DFT results

Crystal	Space group	Case	Functional	Remark	Result
Si3H8 dissociation into SiH3SiH2 and SiH3 on the Si-terminated (011) surface of MnP-type RhSi (lattice axes b < a < c)	-	-	optB88-vdW//rev-vdW-DF2	not checked against measurements; an adsorbate has partly split	reaction energy for separately adsorbed reactants and products -1.73 eV
gas-phase elimination of atomic bromine from FeBr2⁺ yielding FeBr⁺	-	-	ωB97M-V//ωB97X-D3(BJ)	not checked against measurements	reaction energy for dissociation at 0 K 1.80 eV
SiMe4 adsorbed on bare AlN(10-10)	-	coverage 1.08 per nm², reacted: split into SiC3H9 (on Al and N) and CH3 (on Al), 1 Si-C bond opened	rev-vdW-DF2//r²SCAN+rVV10	not checked against measurements; other products may be lower	reactive chemisorption energy, gas-phase reference (negative = exothermic) -1.99 eV
h-BN monolayer, free-standing, with a 21.8° tilt grain boundary of 5- and 7-membered rings with like-atom B-B bonds, and one Cr atom	-	-	rev-vdW-DF2 on r²SCAN+rVV10 geometries	not checked against measurements; assumes that the spin changes freely	through-sheet diffusion barrier from above, starting at the landing site 2.28 eV; activation energy for passing through the sheet from below, starting from the landing site 2.10 eV
the gas-phase reaction MoOF4 + cyclo[NHSiH2NHSiH2] → Mo(cyclo[NSiH2NHSiH2])(OH)F4	-	second reactant: a molecular model of a silazane ring of two Si; surface modeled: silicon nitride	ωB97X-V	-	partial charge on the product's molybdenum atom (Hirshfeld scheme) 1.05 e
slab model of the orthorhombic Pbcn Hf0.5Zr0.5O2 (110) surface (free-standing, 6 cation layers)	-	indexed on a 5.0 × 5.7 × 5.2 Å cell, Hf and Zr in alternate planes, bare	r²SCAN+rVV10	not checked against measurements	surface stress along the 5.21 Å cell edge (tensile positive) -2.91 N/m; surface stress f_⊥ (perpendicular to the 5.21 Å cell edge, positive for tension) -0.31 N/m; magnitude of the shear component of the surface stress along the 5.21 Å axis 0.40 N/m
aqueous HF + Hf(OH)3(NHHf(OH)3) reaction that gives Hf(OH)3(NH2) + HfF(OH)3	-	undissociated molecules at 1 mol/L in pure water, no explicit solvent	ωB97M-V/SMD//B3LYP-D4	checked against only a few measurements; the continuum hydrates HF too weakly	Δ_rG(25 °C) -108.8 kJ/mol; electronic reaction energy -108.4 kJ/mol
Ruddlesden-Popper-type Sr3Ti2O7 with 2 La and 2 Sc substituting for Sr and Ti, respectively, per 2 formula units	-	lowest arrangement found, stress-free, space group P-1, the ideal Ruddlesden-Popper cell's axes a ≤ b	PBEsol	not checked against measurements	unit cell parameter a 3.968 Å; lattice constant b 3.992 Å; c lattice parameter 20.215 Å; unit-cell volume per formula unit (V/Z) 160.13 Å3; average bond angle at the anions bridging octahedra 167.2 degrees; maximum deviation from 90° of the angles between lattice vectors 0.2 degrees
gaseous Si(OMe)3(OCH2CF3)	-	name: trimethoxy(2,2,2-trifluoroethoxy)silane	ωB97M-V without VV10//ωB97X-D3(BJ)	not checked against measurements	orientationally averaged static electronic polarizability 15.1 Å3
CH3C(CH2)N adspecies on the Si termination of CoSi2(111)	-	-	optB88-vdW//rev-vdW-DF2	the same calculation in rev-vdW-DF2 missed its lab check	formation energy relative to CH4(g), NH3(g) and H2(g) 2.10 eV
P21/c-phase ZrO2 with 6.25% Ge on cation sites, the dopants filling adjacent cation planes in turn, with the plane normal along the polar phase's b axis	-	stress-free, Zr30Ge2O64 cell	HSE06 on r²SCAN+rVV10 geometries	not checked against measurements	energy difference from the polar Pca2_1 phase, E − E(Pca2_1) -55.8 meV per formula unit
cyclo[C(O)CCHCH2CCHCHCH2]_ad + O_ad → cyclo[C(O)CCHCHCCHCHCH2]_ad + OH_ad on the (211) surface of Rh	-	-	harmonic transition-state theory on r²SCAN+rVV10//rev-vdW-DF2	the same calculation in rev-vdW-DF2 missed its lab check on barriers; the slab's lower magnetic state isn't used	log10 k_fwd (s⁻¹ per site, unit coverages) at 200 °C 1.3; log10 k_fwd (s⁻¹ per site, unit coverages) at 300 °C 3.2; log10 k_fwd (s⁻¹ per site, unit coverages) at 400 °C 4.6; log10 of the reverse rate constant in s⁻¹ at 300 °C, per site at unit coverages -1.8
In-Ga-Zn oxide (amorphous, 2:2:1 metal atomic ratio)	-	O atom (bonded to 1 In, 1 Ga and 2 Zn at 1.88 to 2.25 Å), defect-free, quenched sample 2	HSE06 on r²SCAN geometries	such values missed their lab check; a learned potential made the glass	¹⁷O QCC (C_Q) -2.01 MHz
Si(100)-(2×1), with one H on each dimer atom	-	surface Si atom (bonded to 3 Si, and to Hf of the adsorbate; 0.1 Å above the adsorbate-free surface's top heavy atom) beside the adsorbed product of the step Si-H* + HfI4 → Si-HfI3* + HI, coverage 0.85 per nm²	r²SCAN+rVV10	the product may have lower forms	min. Si-Si bond distance 2.37 Å; longest Si–Si bond length 2.43 Å; r(Si_surf–Hf_ads) 2.65 Å
a regular Hf-O bond near the interface of orthorhombic Hf0.5Zr0.5O2(100) on amorphous SiO2	-	0.2 Å into the orthorhombic Hf0.5Zr0.5O2 from interface 1, total charge 0, reaction: among the atoms of Hf-O + H2O, a step that breaks Hf-O, O-Si and O-H and forms O-H	HISS	one path at one site in one model; a more direct path may be much lower; not checked against measurements	forward reaction barrier 1.06 eV; reverse barrier 0.77 eV
bare NiAl(110)	-	C atom (in C3NiO3; bonded to O and Ni) of reacted Ni(CO)4 (split into C3NiO3 (on Al and Ni) and CO (on Ni)), coverage 1.08 per nm²	r²SCAN+rVV10	other products may be lower	interatomic distance between bonded C and O atoms 1.14 Å; interatomic distance between bonded C and Ni atoms 1.77 Å; height h above the top non-H atom of the adsorbate-free slab 3.4 Å
amorphous InGaZnO4 (cooled at 3 K/ps)	-	O atom (bonded to 1 In, 1 Ga and 2 Zn; 2.77 Å from the defect) at an O vacancy (charge +2; the missing O was bonded to 3 In and 1 Zn; nearest metals In at 2.2 Å, In at 2.3 Å, In at 2.6 Å, Zn at 2.7 Å and Ga at 3.1 Å)	r2SCAN	not checked against measurements; a learned potential made the glass; without the cell's charged background, about 0.2 eV higher per unit of positive charge; with the core hole its sign may differ	O 1s binding energy shift in the initial-state approximation, relative to the O mean in the pristine film 1.01 eV; initial-state chemical shift of the O 1s XPS binding energy from the same atom's defect-free value 0.57 eV
defect complex of an oxygen vacancy and an added hydrogen atom near the a-HfO2/a-In3GaZn2O8 heterointerface	-	0.0 Å into the amorphous HfO2 from interface 2	HSE06	one site in one model; one charge is only metastable; the glass itself may hold the carrier; the passivant doesn't stay bonded at the defect; includes a wider rearrangement of the stack; this method missed its lab check	(+3/+1) charge transition level above the a-In3GaZn2O8 VBM 2.75 eV
polar o-phase (Pca21) HfO2 (011) film with 4 layers of metal ions and vacuum on both sides	-	polar axis c, with 1 × (OH⁻ added on the positive face and H⁺ added on the negative face) per 37 Å² cell	r²SCAN+rVV10	not checked against measurements	separation of cation layers 1 and 2 (layer 1 at the face with positive polarization charge) 1.340 Å; separation of cation layers 2 and 3 (layer 1 at the face with positive polarization charge) 2.046 Å; separation of cation layers 3 and 4 (layer 1 at the face with positive polarization charge) 1.538 Å
TiN	Fm-3m	Al migration by the vacancy mechanism, on N's site, paired with a vacancy of N	RPBE on r²SCAN geometries	the same calculation in r2SCAN missed its lab check	E_a for diffusion at constant c_v 1.75 eV
gaseous TiF4(OMe2)⁺	-	doublet, in loosely held pieces, cation of: (dimethyl ether)tetrafluorotitanium	ωB97X-D3(BJ)	-	zero-point energy 2.371 eV
fcc Ir(111) with one adsorbed Ir atom per cell	-	102 Å² surface cell	r2SCAN	not checked against measurements	share of surface-reflected electrons that conserve k∥ 0.60; electron band-switching probability on reflection 0.47
Mo(110)-(2×1)-O (θ = 1/2, 3-fold hollow sites)	-	S atom (in CH3S; bonded to C, and to 3 Mo of the surface) of reacted MeSH (split into CH3S (on Mo) and H (on Mo)), coverage 0.89 per nm²	r²SCAN ΔSCF on r²SCAN+rVV10 geometries	not checked against measurements; other products may be lower	core-level S 2p3/2 binding-energy shift (relative to S bonded to H and C in gaseous MeSH, after adding the adsorbate-free surface's work function) -2.07 eV; initial-state part of the S 2p3/2 shift (relative to S bonded to H and C in gaseous MeSH, after adding the adsorbate-free surface's work function) 1.73 eV; final-state (screening) part of the S 2p3/2 shift (relative to S bonded to H and C in gaseous MeSH, after adding the adsorbate-free surface's work function) -3.80 eV
single gas-phase pair of neutral Be and Si atoms	-	lowest electronic state found, head-on collision, by centre-of-mass energy	scalar-relativistic Hartree-Fock	not checked against measurements	internuclear separation at closest approach for E = 1000 eV 0.2408 Å; internuclear separation at closest approach for E = 3000 eV 0.1274 Å